Calculated properties

Compound  Symmetry  System  Method  Remark  Work function Φ [eV]
PtPd5GeSi2  Amm2  (0 1 0)-oriented surface, 5.6 Å slab  r²SCAN  doubtful: the k-mesh, or the interpolation on it, may be too coarse  4.66
Sc2SnO2  I4/mmm  (1 0 0)-oriented surface, 3.6 Å slab  DFT-LDA  -  4.84
MoAl  Fd-3m  (110) surface, 4.4 Å film  r²SCAN  -  4.55
Y2GaTe  Cmcm  (0 0 1)-oriented surface, 6.2 Å slab  HSE  -  2.93
HfCu2Al  P63/mmc  (10-10)-oriented surface, 7.2 Å slab  rev-vdW-DF2  -  4.22
Sc3Zr  P63/mmc  (0001)-oriented surface, 5.1 Å slab  r2SCAN+D3(BJ)-ATM  -  3.76
VRh3  Pm-3m  (3 1 1)-oriented surface, 4.5 Å slab  r2SCAN+D3(BJ)  -  4.87
Hf5RuRh4  -  (110) slab, around 9 Å in thickness  HSE  -  4.13
SrPdCuGe2  I-4m2  (1 0 0)-oriented surface, 8.6 Å slab  GGA-PBEsol  -  3.96
Rh3Cu  R-3m  (10-10)-oriented surface, 7.7 Å slab  BEEF-vdW  -  5.02
ordered Hf0.5Zr0.25Ti0.25N  R-3m  (11-20)-oriented surface, 7.9 Å slab  HSE  -  3.14
ScHfP2  R-3m  (10-10) surface, 6.4 Å film  GGA-PBEsol  -  4.00